Calculated properties

With LAK ΔSCF on r2SCAN geometries, we obtain for a Zn atom (neighbours O at 1.89, 1.90, 2.02 and 2.10 Å; nearest metal Ga at 2.73 Å; 2.56 Å from the defect) at interstitial H (charge +1; as a hydroxyl; nearest metals Ga at 2.4 Å, Zn at 2.4 Å, Zn at 2.6 Å, Zn at 2.9 Å and Zn at 3.2 Å) in amorphous InGaZnO$_{4}$ cooled from the melt at 270 K/ps (remark: not checked against measurements; a learned potential made the glass; without the cell's charged background, about 0.2 eV higher per unit of positive charge) a core-electron binding energy shift ΔCEBE of Zn 2p from the Zn mean in the defect-free film of 0.21 eV.